polar orthorhombic (Pca21) HfO2 with N on 3.12% of the anion sites and compensating vacancies on 1.56% of the O sites, stress-free, Hf32O61N2 cell, uniform polarization reversal with the polar and spacer layers swapping roles / r2SCAN+rVV10 / mean travel of the anions relative to the cations 0.554 Å / effective charge of an anion over its travel -1.97 e
strontium-doped HfO2 in the polar Pca2_1 phase, Sr on 3.12% of cation sites with compensating V_O on 1.56% of O sites, (001) thin film, in-plane biaxial strain 0%, one Hf31SrO63 quasirandom supercell, homogeneous ferroelectric switching along the Pbcm path in which O²⁻ penetrates the cation planes / r2SCAN+rVV10 / mean travel of the anions relative to the cations 0.684 Å / effective charge of an anion over its travel -2.04 e
polar orthorhombic (Pca21) HfO2, (111) film at +2% biaxial strain, uniform polarization reversal with oxygen crossing the cation planes, through Pbcm / r2SCAN+rVV10 / mean travel of the anions relative to the cations 0.737 Å / effective charge of an anion over its travel -2.05 e
scandium-doped Hf0.5Zr0.5O2 in the polar Pca2_1 phase, Sc on 6.25% of cation sites with compensating V_O on 1.56% of O sites, (111) thin film, in-plane biaxial strain +3%, one Hf15Zr15Sc2O63 quasirandom supercell, homogeneous ferroelectric switching along the Pbcm path in which O²⁻ penetrates the cation planes / r2SCAN+rVV10 / mean travel of the anions relative to the cations 0.803 Å / effective charge of an anion over its travel -2.02 e
polar orthorhombic (Pca21) Hf0.5Zr0.5O2 with Mg on 3.12% of the cation sites and compensating vacancies on 1.56% of the O sites, (001) film at -1% biaxial strain, one quasi-random Zr16Hf15MgO63 cell, uniform polarization reversal through the tetragonal structure / r2SCAN+rVV10 / mean travel of the anions relative to the cations 0.552 Å / effective charge of an anion over its travel -2.00 e
Pca2₁ HfO2 with 12.5% Sn on the cation sites, unstressed, one Hf28Sn4O64 SQS, uniform polarization inversion, SA-type oxygen displacement across the cation planes, Pbcm structure on the path / r2SCAN+rVV10 / mean travel of the anions relative to the cations 0.715 Å / effective charge of an anion over its travel -2.06 e
gadolinium-doped Hf0.5Zr0.5O2 in the polar Pca2_1 phase, Gd on 6.25% of cation sites with compensating V_O on 1.56% of O sites, (111) thin film, in-plane biaxial strain -3%, one Hf15Zr15Gd2O63 quasirandom supercell, homogeneous ferroelectric switching along the Pbcm path in which O²⁻ penetrates the cation planes / r2SCAN+rVV10 / mean travel of the anions relative to the cations 0.637 Å / effective charge of an anion over its travel -2.03 e
polar Pca2₁ orthorhombic Hf0.5Zr0.5O2, (111) thin film, in-plane biaxial strain -3%, one Hf16Zr16O64 quasirandom supercell, homogeneous ferroelectric switching along the polar/spacer layer-exchange path / r2SCAN+rVV10 / mean travel of the anions relative to the cations 0.608 Å / effective charge of an anion over its travel -1.97 e
Pca2₁ ZrO2 with 12.5% La on cation sites and compensating vacancies on 3.12% of O sites, dopants filling adjacent cation planes perpendicular to the b axis in turn, homogeneous switching via polar/spacer layer exchange, stress-free Zr28La4O62 cell / r2SCAN+rVV10 / mean travel of the anions relative to the cations 0.434 Å / effective charge of an anion over its travel -1.98 e
aluminum-doped HfO2 in the polar Pca2_1 phase, Al on 6.25% of cation sites with compensating V_O on 1.56% of O sites, (001) thin film, in-plane biaxial strain -1%, one Hf30Al2O63 quasirandom supercell, homogeneous ferroelectric switching along the polar/spacer layer-exchange path / r2SCAN+rVV10 / mean travel of the anions relative to the cations 0.500 Å / effective charge of an anion over its travel -1.98 e
yttrium-doped Hf0.5Zr0.5O2 in the polar Pca2_1 phase, Y on 6.25% of cation sites with compensating V_O on 1.56% of O sites, film orientation (111), biaxial strain +1%, one Hf15Zr15Y2O63 SQS, switching path: uniform, via tetragonal / r2SCAN+rVV10 / mean travel of the anions relative to the cations 0.517 Å / effective charge of an anion over its travel -1.96 e
iron-doped HfO2 in the polar Pca2_1 phase, Fe on 6.25% of cation sites with compensating V_O on 1.56% of O sites, σ = 0, one Hf30Fe2O63 SQS supercell, coherent polarization reversal with polar/spacer layer exchange / r2SCAN+rVV10 / mean travel of the anions relative to the cations 0.542 Å / effective charge of an anion over its travel -1.94 e
polar orthorhombic (Pca21) Hf0.5Zr0.5O2 with Gd on 6.25% of the cation sites and Ta on 6.25% of the cation sites, stress-free, one quasi-random Hf14Zr14Gd2Ta2O64 cell, uniform polarization reversal through the tetragonal structure / r2SCAN+rVV10 / mean travel of the anions relative to the cations 0.570 Å / effective charge of an anion over its travel -1.96 e
polar orthorhombic (Pca21) Hf0.5Zr0.5O2 with Lu on 12.5% of the cation sites and Nb on 12.5% of the cation sites, stress-free, one quasi-random Hf12Zr12Lu4Nb4O64 cell, uniform polarization reversal with oxygen crossing the cation planes, through Pbcm / r2SCAN+rVV10 / mean travel of the anions relative to the cations 0.692 Å / effective charge of an anion over its travel -2.02 e
ZrO2 (polar orthorhombic, Pca2_1) co-doped with Al on 3.12% and Sc on 3.12% of cation sites, with charge-compensating vacancies on 1.56% of the O sublattice, σ = 0, one Zr30AlScO63 SQS supercell, coherent polarization reversal with polar/spacer layer exchange / r2SCAN+rVV10 / mean travel of the anions relative to the cations 0.513 Å / effective charge of an anion over its travel -1.97 e
Y-doped, O-deficient Pca2_1 Hf0.5Zr0.5O2 with Y on 6.25% of cation sites and O vacancies on 1.56% (charge-compensating) plus 3.12% (uncompensated) of the O sites, σ = 0, one Hf15Zr15Y2O61 SQS supercell, coherent polarization reversal with polar/spacer layer exchange / r2SCAN+rVV10 (remark: an electronic state is unsure) / mean travel of the anions relative to the cations 0.530 Å / effective charge of an anion over its travel -1.86 e
strontium-doped ZrO2 in the polar Pca2_1 phase, Sr on 3.12% of cation sites with compensating V_O on 1.56% of O sites, film orientation (111), biaxial strain -1%, one Zr31SrO63 SQS, switching path: uniform, via tetragonal / r2SCAN+rVV10 / mean travel of the anions relative to the cations 0.545 Å / effective charge of an anion over its travel -1.98 e
aluminum-doped ZrO2 in the polar Pca2_1 phase, Al on 6.25% of cation sites with compensating V_O on 1.56% of O sites, (001) thin film, in-plane biaxial strain +1%, one Zr30Al2O63 quasirandom supercell, homogeneous ferroelectric switching along the polar/spacer layer-exchange path / r2SCAN+rVV10 / mean travel of the anions relative to the cations 0.403 Å / effective charge of an anion over its travel -1.94 e
polar orthorhombic (Pca21) Hf0.5Zr0.5O2 with La on 12.5% of the cation sites, Ti on 6.25% of the cation sites and compensating vacancies on 3.12% of the O sites, stress-free, one quasi-random Hf13Zr13La4Ti2O62 cell, uniform polarization reversal with the polar and spacer layers swapping roles / r2SCAN+rVV10 (remark: includes an atom's hop to another site) / mean travel of the anions relative to the cations 0.457 Å / effective charge of an anion over its travel -1.98 e
Cr-substituted wurtzite AlN (16.7% cation-site substitution), σ = 0, Al40Cr8N48 SQS (one configuration), homogeneous P reversal, wurtzite → h-BN-like → inverted wurtzite / r2SCAN+rVV10 (remark: an electronic state is unsure) / mean travel of the anions relative to the cations 1.120 Å / effective charge of an anion over its travel -2.97 e
HfO2 (polar orthorhombic, Pca2_1) co-doped with Al on 6.25% and Sc on 6.25% of cation sites, with charge-compensating vacancies on 3.12% of the O sublattice, unstressed, one Hf28Al2Sc2O62 SQS, uniform polarization inversion, SA-type oxygen displacement across the cation planes, Pbcm structure on the path / r2SCAN+rVV10 / mean travel of the anions relative to the cations 0.811 Å / effective charge of an anion over its travel -2.02 e
polar orthorhombic (Pca21) Hf0.5Zr0.5O2 with Y on 6.25% of the cation sites, Sc on 6.25% of the cation sites and compensating vacancies on 3.12% of the O sites, stress-free, one quasi-random Hf14Zr14Y2Sc2O62 cell, uniform polarization reversal through the tetragonal structure / r2SCAN+rVV10 (remark: the polar phase is strongly distorted) / mean travel of the anions relative to the cations 0.395 Å / effective charge of an anion over its travel -1.99 e
polar orthorhombic (Pca21) ZrO2 with Y on 3.12% of the cation sites and Ta on 3.12% of the cation sites, stress-free, one quasi-random Zr30YTaO64 cell, uniform polarization reversal through the tetragonal structure / r2SCAN+rVV10 / mean travel of the anions relative to the cations 0.573 Å / effective charge of an anion over its travel -1.97 e
magnesium-doped ZrO2 in the polar Pca2_1 phase, Mg on 6.25% of cation sites with compensating V_O on 3.12% of O sites, unstressed, one Zr30Mg2O62 SQS, uniform polarization inversion, SA-type oxygen displacement across the cation planes, Pbcm structure on the path / r2SCAN+rVV10 / mean travel of the anions relative to the cations 0.781 Å / effective charge of an anion over its travel -2.00 e